First-principles data

| crystal | case | method | remark | quadrupole coupling C_Q of ¹⁷O [MHz] | field-gradient asymmetry η |
|---|---|---|---|---|---|
| amorphous InGaZnO<sub>4</sub> | O atom (bonded to 2 In and 1 Ga; 3.85 Å from the defect) at an O vacancy (charge 0; the missing O was bonded to 2 In, 1 Ga and 1 Zn; nearest metals In at 1.8 Å, Zn at 1.9 Å, Ga at 2.2 Å, In at 2.7 Å and Zn at 3.2 Å) | r²SCAN | such values missed their lab check; a learned potential made the glass | 5.46 | 0.46 |